Computed values

As diffusion along the Σ5(210)[001] STGB in fcc Cu was studied in RPBE (remark: the same calculation in r2SCAN missed its lab check), where its migration barrier of the pair of substitutional As and a vacancy on Cu sites (along [001]) equals 0.48 eV, its migration barrier of the As interstitial or interstitialcy (along [001]) equals 0.54 eV and its migration barrier of the As interstitial or interstitialcy (along [1-20]) equals 0.88 eV.